First-principles data

Q: What does r2SCAN+SOC give for tetragonal Ir₄MgSc₅ (P4/mmm) (remark: doubtful: it includes the strain energy of another functional's geometry)?
A: The ΔHf is -0.9 eV per atom.

Q: What does r2SCAN give for orthorhombic GaIn₅Y₆ (Cmmm)?
A: The ΔHf is -0.6 eV per atom.